Computed values

PET-OMat-S (machine-learned potential) run on intermetallic TiAuCu2 [Fm-3m] (remark: doubtful: the cell and its end members may not have kept one structure) finished: E_mix (ref. AuCu and TiCu, both P4/mmm) = -130.8 meV atom⁻¹